Computed values

Si–O bond rupture on acid hydrolysis of Si(CH3)3-OSi(CH3)3 with H3O⁺ in aqueous medium (3 further explicit waters, etchant at 1 mol/L, direct path with no adduct) was studied in ωB97M-V/C-PCM//B3LYP-D4 (remark: this method missed its lab check; a structure keeps a stray imaginary mode; probably too high, as the hydronium must stay beside the bond), where its Gibbs energy of the transition state relative to the separated reactants (Si-O forms and Si-O breaks, 25 °C) equals 87.1 kJ/mol.
Within ωB97M-V/SMD//B3LYP-D4, Ge–Ge oxidation by H2O2(aq) in the Ge(GeH3)3-GeH3 cluster model of Ge (3 further explicit waters, etchant at 1 mol/L, one-step oxidation) (remark: this method missed its lab check; probably too high, as this functional overestimates saddles with a long O-O bond) is found to have a Gibbs energy of the transition state relative to the separated reactants (2 Ge-O bonds form, Ge-Ge breaks, O-O breaks and H transfer, 25 °C) of 180.3 kJ/mol.